Simulation summary

Al5Co4W (P4/mmm, tetragonal); PET-OMat-S (machine-learned potential); bulk modulus B0 182 GPa
PbTiO3 (P21/m); r²SCAN; bulk modulus B0 54 GPa; vs lab value: PbTiO3 (tetragonal perovskite, P4mm): bulk modulus 85.7 GPa (X-ray diffraction)
Bi3FeRh4La2 (P-4m2, tetragonal); r²SCAN (remark: not the ground state); bulk modulus B0 108 GPa
rutile SnO2 (P4_2/mnm, tetragonal); WC; bulk modulus B0 178 GPa; vs lab value: bulk modulus 200 GPa (cassiterite, isothermal)
Pb3Si3N8 (P-6, hexagonal); r²SCAN; bulk modulus B0 105 GPa
PtCo (Pnma, orthorhombic); r²SCAN; bulk modulus B0 233 GPa
AlS2 (P-1, triclinic); HSE06+D3; bulk modulus B0 18 GPa
Y4SbTe3 (Cmmm, orthorhombic); SevenNet-l3i5 (machine-learned potential); bulk modulus B0 56 GPa
Sn6AuCu (R-3, rhombohedral); SevenNet-0 (machine-learned potential); bulk modulus B0 57 GPa
Cd5ZrSc4 (P4/mmm, tetragonal), at the lattice parameters of Sc4ZrZn5; PET-OMAD-S (machine-learned potential); bulk modulus B0 145 GPa
Hg2SiS4 (I-42m, tetragonal); PBEsol; bulk modulus B0 35 GPa
Ti2FeSi2 (Immm, orthorhombic); SevenNet-0 (machine-learned potential); bulk modulus B0 173 GPa
FeYSr2O6 (Fm-3m, cubic); MACE-MPA-0+D3(BJ) (machine-learned potential); bulk modulus B0 125 GPa
Al8Ag2Ni2W3Ru (Fmmm, orthorhombic); r²SCAN; bulk modulus B0 166 GPa
Au3Pt5Co2Fe2 (Cm, monoclinic); PET-OMat-S (machine-learned potential); bulk modulus B0 182 GPa
GaAl3P3Bi (R3m, rhombohedral); PBEsol; bulk modulus B0 71 GPa